formula & functional & remark & result \\
\hline
AgInTe2(110) with a tetragonal YSi2(101) overlayer & r2SCAN+rVV10 & this method failed a lab check: work of separation & work per unit area to separate the interface into two free surfaces 1.37 J m⁻² \\
SrP(10-10) with a CaSe(100) overlayer & r2SCAN+rVV10 & - & work per unit area to separate the interface into two free surfaces 0.85 J m⁻²; shortest film–substrate distance 2.85 angstrom; interface dipole potential step ΔV 0.18 eV \\
GaSb/InxAl1−xAs (x = 0.875) interface, coherently strained to (001)-oriented InAs & HSE06 + SOC & - & conduction band offset of In0.875Al0.125As with respect to GaSb -0.749 eV; valence band offset of GaSb with respect to In0.875Al0.125As 0.625 eV; calculated band gap E_g of GaSb 0.610 eV; calculated band gap E_g of In0.875Al0.125As 0.487 eV \\
a-SiZrO4/GaSb interface & r2SCAN with hybrid band edges & a learned potential made the glass; this method failed its lab check & electron tunneling barrier 2.404 eV; hole tunneling barrier 4.388 eV \\
Zn0.1875Cd0.3125Mg0.5S/Ge on Ge(110) & HSE06 + SOC & - & valence band offset of Zn0.1875Cd0.3125Mg0.5S with respect to Ge -2.616 eV; calculated band gap E_g of Zn0.1875Cd0.3125Mg0.5S 3.364 eV; calculated band gap E_g of Ge 0.716 eV \\
interface between Ni(001) and Ta2O5(111) (B-type pentoxide type) & r2SCAN+rVV10 & this method failed a lab check: a work of adhesion's change between two substrates & reversible work per unit area to separate the interface into two free surfaces 1.62 J m⁻²; work of adhesion (capped at twice the metal surface energy) 1.62 J m⁻²; Young contact angle θ_Y 116 ° \\
I41/a ZrGeO4(001) on Pnma GeS(001) & r2SCAN+rVV10 & - & work per unit area to separate the interface into two free surfaces 0.42 J m⁻²; shortest film–substrate distance 2.36 angstrom; interface dipole potential step ΔV 0.25 eV \\
Zr5Ge3/CdTe(110) Schottky contact & r2SCAN with HSE06 band edges & this method failed its lab check & electron Schottky barrier -0.08 eV; hole Schottky barrier 1.32 eV \\
Cd/InAs(110) Schottky contact & r2SCAN with HSE06 band edges & this method failed a lab check: a barrier's change between two contacts on one III–V crystal; this method failed a lab check: a barrier's change between two nitrides or other such compounds on Si or Ge & electron Schottky barrier -0.20 eV; hole Schottky barrier 0.45 eV \\
ScPt(111) with a TiSi2(001) [Fddd] overlayer & r2SCAN+rVV10 & - & work per unit area to separate the interface into two free surfaces 3.25 J m⁻²; shortest film–substrate distance 2.39 angstrom; work function of TiSi2 minus that of ScPt -0.52 eV \\
Bi2O2Se(103) with a Ge3N4(10-10) overlayer & r2SCAN+rVV10 & - & work per unit area to separate the interface into two free surfaces 1.61 J m⁻²; shortest film–substrate distance 1.80 angstrom; interface dipole potential step ΔV 0.91 eV \\
Cu2O(111) with a SnF3(111) overlayer & r2SCAN+rVV10 & - & work per unit area to separate the interface into two free surfaces 0.65 J m⁻²; shortest film–substrate distance 1.94 angstrom; interface dipole potential step ΔV -0.31 eV \\
Pm-3m MgAu(110) on F-43m BAs(110) & r2SCAN+rVV10 with HSE06 band edges & this method failed a lab check: a barrier's change between two metals on one substrate & electron Schottky barrier 1.50 eV; hole Schottky barrier 0.25 eV \\
TaSn2/Si(100) Schottky contact & r2SCAN with HSE06 band edges & this method failed its lab check & electron Schottky barrier 0.56 eV; hole Schottky barrier 0.56 eV \\
NiWO4(010) with a BaCl2(100) overlayer & r2SCAN+rVV10 & - & work per unit area to separate the interface into two free surfaces 0.68 J m⁻²; shortest film–substrate distance 2.37 angstrom; interface dipole potential step ΔV -0.02 eV \\
RuAl(100) with a PbZrO3(001) (distorted by relaxation) overlayer & r2SCAN+rVV10 & this method missed its lab check & out-of-plane high-frequency dielectric constant of the film 5.72 \\
interface between Rh(001) and LaAlO3(10−10) (rhombohedral perovskite type) & r2SCAN+rVV10 with HSE06 band edges & - & electron Schottky barrier 2.21 eV \\
In0.125Al0.875As0.875Sb0.125/InxGa1−xAs (x = 0.3125) interface, coherently strained to (001)-oriented In0.3125Ga0.6875As & HSE06 + SOC & - & conduction band offset of In0.3125Ga0.6875As with respect to In0.125Al0.875As0.875Sb0.125 -0.689 eV; valence band offset of In0.125Al0.875As0.875Sb0.125 with respect to In0.3125Ga0.6875As -0.281 eV; calculated band gap E_g of In0.125Al0.875As0.875Sb0.125 1.763 eV; calculated band gap E_g of In0.3125Ga0.6875As 0.793 eV \\
KNiF3(100)/LiCoO2(10-14) junction & r2SCAN+rVV10 with HSE06 band edges & - & valence band offset of KNiF3 with respect to LiCoO2 -1.53 eV; conduction band offset of KNiF3 with respect to LiCoO2 0.47 eV \\
interface between Ir(111) and CaWO4(001) (scheelite type) & r2SCAN+rVV10 with HSE06 band edges & - & electron Schottky barrier 1.66 eV \\
Zn0.375Cd0.625S/Zn0.8125Cd0.1875S0.875Se0.125 on ZnS0.75Te0.25(001) & HSE06 + SOC & - & conduction band offset of Zn0.8125Cd0.1875S0.875Se0.125 with respect to Zn0.375Cd0.625S 0.493 eV; valence band offset of Zn0.375Cd0.625S with respect to Zn0.8125Cd0.1875S0.875Se0.125 -0.127 eV; calculated band gap E_g of Zn0.375Cd0.625S 2.405 eV; calculated band gap E_g of Zn0.8125Cd0.1875S0.875Se0.125 2.770 eV \\
RhBi/CdS(000-1) Schottky contact & DFT-r2SCAN & - & γ_int 0.51 J m⁻² \\
C2/c Pd5B2(100) on R-3c Fe2O3(01-12) & r2SCAN+rVV10 & this method failed a lab check: work of separation & work per unit area to separate the interface into two free surfaces 2.98 J m⁻² \\
P6/mmm SrAg5(0001) on I-42m Cu2CdGeSe4(103) & r2SCAN+rVV10 & - & shortest film–substrate distance 2.48 angstrom; interface dipole potential step ΔV -1.36 eV \\
β-(AlxIn1−x)2O3 (x = 0.75)/β-Al0.75In0.5Ga0.75O3 interface, coherently strained to (−201)-oriented β-Ga2O3 & a dielectric-dependent hybrid + SOC & - & conduction band offset of β-Al0.75In0.5Ga0.75O3 with respect to β-Al1.5In0.5O3 -0.798 eV; calculated band gap E_g of β-Al1.5In0.5O3 6.107 eV; calculated band gap E_g of β-Al0.75In0.5Ga0.75O3 4.969 eV \\
CuGaS2(110)/CuAlS2(110) junction & r2SCAN+rVV10 & - & valence band offset of CuGaS2 with respect to CuAlS2 0.21 eV \\
a-Al2O3 with a crystalline Ir3Ni overlayer, with 4.5 interfacial O atoms per nm² & DFT-r2SCAN & a learned potential made the glass; this method failed its lab check & eWF 5.813 eV \\
InAs1−xSbx (x = 0.0625)/AlxGa1−xSb (x = 0.25) interface, coherently strained to (001)-oriented GaSb & HSE06 + SOC & - & conduction band offset of Al0.25Ga0.75Sb with respect to InAs0.9375Sb0.0625 1.083 eV; valence band offset of InAs0.9375Sb0.0625 with respect to Al0.25Ga0.75Sb -0.411 eV; calculated band gap E_g of InAs0.9375Sb0.0625 0.208 eV; calculated band gap E_g of Al0.25Ga0.75Sb 0.880 eV \\
Cr3Ge/ZnS(110) Schottky contact & r2SCAN with HSE06 band edges & this method failed its lab check & electron Schottky barrier 1.32 eV; hole Schottky barrier 2.04 eV \\
Co(0001) on Pb-ended PbTiO3(100) (tetragonal perovskite structure) & r2SCAN+rVV10 & - & interface distance d_int 2.30 angstrom \\
MoSi2(101)/Ba3W2O9(11-20) Schottky contact & r2SCAN+rVV10 with HSE06 band edges & this method failed a lab check: a barrier's change between two metals on one substrate & electron Schottky barrier 1.54 eV; hole Schottky barrier 3.38 eV \\
a-HfO2 with a crystalline TaVC2 overlayer, with 2 interfacial O atoms per nm² & DFT-r2SCAN & a learned potential made the glass; this method failed its lab check & eWF 4.800 eV \\